Simulation summary

Formula	Symmetry	Case	Theory	Remark	Result
Ba₃Sc₂O₆	I4/mmm	-	AM05	-	calculated lowest direct bandgap 2.138 eV
Zr₃Cu₄Ge₂	P6̄2m	-	DFT-PBEsol	-	E_form -0.55 eV/atom
Ba₃Mg₂Zn	P4/mmm	-	DFT-PBEsol	-	E_form -0.09 eV/atom
PbCd₂Te₃	Cc	-	PET-OMat-S (machine-learned potential)	doubtful: it relaxed to a cell whose proportions differ from the given one's by over 8%	lowest ω_opt(Γ) (< 0 if imaginary) 23.07 cm^-1
Ti₂CuIn	P4/mmm	in the Ti₂PdIn lattice	DFT-PBEsol	doubtful	net magnetization 0.14 μB/atom
Y₂Rh₃Cu	R3̄m	-	DFT-PBEsol	-	resistivity–mean free path product in the basal plane 11.28 10⁻¹⁶ Ω m²; ρλ along the c-axis 12.09 10⁻¹⁶ Ω m²; polycrystalline Poisson's ratio ν (Hill average) 0.343; speed of sound (longitudinal, polycrystalline) 5.004 km s⁻¹; S-wave velocity of the polycrystalline material 2.444 km s⁻¹; Debye temperature ΘD from the average sound velocity 319.0 K
TaV₂Pd₉	P3̄m1	-	hybrid DFT (HSE06)	doubtful	VPd₃–TaPd₃ mixing energy (Pm3̄m endmembers as reference) -132.4 meV atom⁻¹
SnGe₃Pb₆	I4̄m2	-	DFT (r2SCAN)	-	volume 35.3 A^3/atom
Hg₅SSe₄	R3m	-	PET-OMat-S (machine-learned potential)	-	E_form -0.18 eV/atom
Y₂SeO₅	Aem2	-	r2SCAN+D3(BJ)	-	effective mass of electrons 1.78 m_e
CsPbI₃	I4/mcm	-	DD-r2SCANH	-	calculated lowest direct bandgap 2.588 eV
half-Heusler HfIrBi	-	-	DFT-PBEsol	-	E_form -0.61 eV/atom